[HSE06] monoclinic HfO2 [#14], Ba_Hf–Sr_Hf complex, in its lowest form at each charge (remark: the pair may not be bound; not checked against measurements): relaxation volume (charge -4, Fermi level at the valence band top) = 22.0 Å³, relaxation volume (charge -4, Fermi level at the conduction band bottom) = 21.8 Å³, slope of the formation energy with tensile biaxial strain in the (001) plane (charge -4, Fermi level at the valence band top) = -742 meV/%, slope of the formation energy with tensile strain under uniaxial stress along [100] (charge -4, Fermi level at the valence band top) = -228 meV/%
[r²SCAN] Ni3Si [Pm-3m], P trapped at a vacancy of Si, P next to 12 Ni (remark: rough, from a coarse k-mesh): relaxation volume = -0.4 Å³
[r²SCAN] α-quartz GeO2, Pt_i, in the lowest form on its migration path (remark: a rival form or path lies close; energies and stresses disagree on it; not checked against measurements): relaxation volume (charge 0) = 19.8 Å³
[r²SCAN] aluminum nitride (AlN), C_N–Ga_Al complex, in its lowest form at each charge (remark: not checked against measurements): relaxation volume (charge +1, Fermi level at the valence band top) = 6.2 Å³, relaxation volume (charge +1, Fermi level at the conduction band bottom) = 12.9 Å³, slope of the formation energy with tensile biaxial strain in the (001) plane (charge +1, Fermi level at the valence band top) = -48 meV/%, slope of the formation energy with tensile strain under uniaxial stress along [100] (charge +1, Fermi level at the valence band top, minimum over orientations) = -54 meV/%, slope of the formation energy with tensile strain under uniaxial stress along [100] (charge +1, Fermi level at the valence band top, maximum over orientations) = 3 meV/%
[r²SCAN] Ag, Mg_Ag–V_Ag complex, in the lowest form on its migration path (remark: the same calculation in PBEsol missed its lab check): relaxation volume = -5.1 Å³
[HSE06] zinc oxide (ZnO), Pd_i, in the lowest form on its migration path (remark: a rival form or path lies close; not checked against measurements): relaxation volume (charge 0) = 19.2 Å³
[HSE06] Si, Au_Si–Li_i complex, in its lowest form at each charge (remark: the spin is unsure): relaxation volume (charge +1, Fermi level at the valence band top) = 9.8 Å³, relaxation volume (charge +1, Fermi level at the conduction band bottom) = 7.0 Å³, slope of the formation energy with tensile biaxial strain in the (001) plane (charge +1, Fermi level at the valence band top) = -75 meV/%, slope of the formation energy with tensile strain under uniaxial stress along [110] (charge +1, Fermi level at the valence band top, minimum over orientations) = -37 meV/%, slope of the formation energy with tensile strain under uniaxial stress along [110] (charge +1, Fermi level at the valence band top, maximum over orientations) = -33 meV/%
[DD-r²SCAN] cubic Y2O3 [Ia-3], Al on Y's site next to F on O's site, in its lowest form at each charge (remark: not checked against measurements): relaxation volume (charge +1, Fermi level at the valence band top) = -13.2 Å³, relaxation volume (charge +1, Fermi level at the conduction band bottom) = -8.6 Å³, slope of the formation energy with tensile biaxial strain in the (001) plane (charge +1, Fermi level at the valence band top, minimum over orientations) = 110 meV/%, slope of the formation energy with tensile biaxial strain in the (001) plane (charge +1, Fermi level at the valence band top, maximum over orientations) = 140 meV/%, slope of the formation energy with tensile strain under uniaxial stress along [110] (charge +1, Fermi level at the valence band top, minimum over orientations) = 22 meV/%, slope of the formation energy with tensile strain under uniaxial stress along [110] (charge +1, Fermi level at the valence band top, maximum over orientations) = 66 meV/%
[r²SCAN] 3C-SiC [#216], C_Si–N_C complex, in its lowest form at each charge (remark: not checked against measurements): relaxation volume (charge +1, Fermi level at the valence band top) = -8.8 Å³, relaxation volume (charge +1, Fermi level at the conduction band bottom) = -9.2 Å³, slope of the formation energy with tensile biaxial strain in the (001) plane (charge +1, Fermi level at the valence band top) = 168 meV/%, slope of the formation energy with tensile strain under uniaxial stress along [110] (charge +1, Fermi level at the valence band top, minimum over orientations) = 15 meV/%, slope of the formation energy with tensile strain under uniaxial stress along [110] (charge +1, Fermi level at the valence band top, maximum over orientations) = 163 meV/%
[r²SCAN] Ge, Ni_Ge, in its lowest form at each charge (remark: the spin is unsure): relaxation volume (charge 0) = -7.5 Å³, slope of the formation energy with tensile biaxial strain in the (001) plane (charge 0, minimum over orientations) = 29 meV/%, slope of the formation energy with tensile biaxial strain in the (001) plane (charge 0, maximum over orientations) = 74 meV/%, slope of the formation energy with tensile strain under uniaxial stress along [110] (charge 0, minimum over orientations) = 14 meV/%, slope of the formation energy with tensile strain under uniaxial stress along [110] (charge 0, maximum over orientations) = 36 meV/%
[r²SCAN] Al8Mo3 [C2/m], interstitial N next to a vacancy of Al, vacancy on the 4i Al site whose nearest neighbor is Al at 2.68 Å, cell with β = 101°: relaxation volume (220-site supercell) = -1.9 Å³, distance from the defect atom to the nearest Al atom = 1.91 Å, distance from the N defect atom to the center of the vacant site = 1.95 Å
[HSE06] wurtzite GaN [P63mc], F on N's site next to Sn on Ga's site, in its lowest form at each charge (remark: the pair may not be bound; not checked against measurements): relaxation volume (charge +3, Fermi level at the valence band top) = 15.0 Å³, relaxation volume (charge +3, Fermi level at the conduction band bottom) = 33.3 Å³, slope of the formation energy with tensile biaxial strain in the (001) plane (charge +3, Fermi level at the valence band top) = -408 meV/%, slope of the formation energy with tensile strain under uniaxial stress along [100] (charge +3, Fermi level at the valence band top) = -139 meV/%